Calculated properties

orthorhombic Ta₃Ga (Cmmm) | WC | calculated band gap E_g: 0.00 eV
cubic NaAgO (F4̄3m), -1% (001) biaxial strain | PBE0 | calculated band gap E_g: 0.83 eV